Computed values

non-crystalline InGaZnO4, Ga atom (bonded to 4 O; 3.89 Å from the defect) at an O vacancy with one H 4.1 Å away (charge -1; as H on metal; the missing O was bonded to 2 Ga and 1 Zn; the metals nearest to the vacant site are In at 2.0 Å, In at 2.1 Å, In at 2.4 Å, Ga at 2.8 Å and Ga at 3.5 Å)
functional: HSE06 on r2SCAN geometries
remark: such values missed their lab check; a learned potential made the glass; it may ionize in a larger cell; metals trap two of the electrons, and in HSE06 such forms are almost never as stable as charge +1
C_Q(⁷¹Ga): -27.0 MHz

a-Ga-Zn-O (cation ratio Ga:Zn = 5:1), Ga atom (bonded to 4 O and 1 H; to 4 O without the defect; 1.81 Å from the defect) at an O vacancy with one H 2.1 Å away (charge -1; as H on metal; the missing O was bonded to 3 Ga; the metals nearest to the vacant site are Ga at 1.5 Å, Ga at 1.7 Å, Ga at 2.5 Å, Ga at 3.5 Å and Zn at 3.5 Å)
functional: HSE06 on r2SCAN geometries
remark: such values missed their lab check; a learned potential made the glass; metals trap two of the electrons
C_Q(⁷¹Ga): -18.3 MHz

non-crystalline Ga2O3, Ga atom (bonded to 5 O; 3.98 Å from the defect) at an O vacancy holding one H (charge +1; as H on metal; the missing O was bonded to 3 Ga; nearest metals Ga at 1.8 Å, Ga at 2.2 Å, Ga at 2.3 Å, Ga at 3.1 Å and Ga at 3.6 Å)
functional: LAK on r2SCAN geometries
remark: such values missed their lab check; a learned potential made the glass; the sign means little, as η is near 1
C_Q(⁷¹Ga): 12.5 MHz

a-In-Ga-O (cation ratio In:Ga = 1:1), Ga atom (bonded to 5 O; 3.94 Å from the defect) at an O vacancy with one H 3.2 Å away (charge -1; as H on metal; the missing O was bonded to 1 In and 2 Ga; the metals nearest to the vacant site are In at 1.7 Å, Ga at 1.7 Å, Ga at 2.2 Å, Ga at 2.6 Å and Ga at 3.5 Å)
functional: HSE06 on r2SCAN geometries
remark: such values missed their lab check; a learned potential made the glass; metals trap two of the electrons, and in HSE06 such forms are almost never as stable as charge +1; includes a lasting rearrangement of the glass
C_Q(⁷¹Ga): 6.1 MHz

amorphous phase of In-Ga-Zn-O with 1:2:1 cation stoichiometry, Ga atom (bonded to 4 O; 3.78 Å from the defect) at an O vacancy holding one H (charge +1; as H on metal; the missing O was bonded to 2 In, 1 Ga and 1 Zn; nearest metals Zn at 2.0 Å, In at 2.2 Å, In at 2.3 Å, Ga at 2.5 Å and In at 3.3 Å)
functional: DFT-r2SCAN
remark: such values missed their lab check; a learned potential made the glass
C_Q(⁷¹Ga): 13.6 MHz
ηQ: 0.57

a-In-Ga-O (cation ratio In:Ga = 1:5), Ga atom (bonded to 5 O at 1.86 to 1.98 Å) (the higher in coupling of 2 such), defect-free, quenched sample 7
functional: r2SCAN with semicore states
remark: such values missed their lab check; a learned potential made the glass
C_Q(⁷¹Ga): -14.3 MHz

amorphous Ga-Zn oxide (Ga:Zn = 1:1), Ga atom (bonded to 4 O at 1.80 to 1.88 Å) (the lower in coupling of 2 such), defect-free, quenched sample 6
functional: r2SCAN with semicore states
remark: such values missed their lab check; a learned potential made the glass
C_Q(⁷¹Ga): -15.6 MHz

amorphous phase of In-Ga-Zn-O with 1:4:1 cation stoichiometry, Ga atom (bonded to 5 O; 2.90 Å from the defect) at an O vacancy holding one H (charge -1; as H on metal; the missing O was bonded to 2 Ga and 1 Zn; nearest metals Zn at 1.6 Å, Ga at 1.7 Å, Ga at 1.9 Å, Ga at 3.2 Å and Ga at 3.2 Å)
functional: LAK on r2SCAN geometries
remark: such values missed their lab check; a learned potential made the glass; metals trap two of the electrons, and in HSE06 such forms are almost never as stable as charge +1
C_Q(⁷¹Ga): 13.5 MHz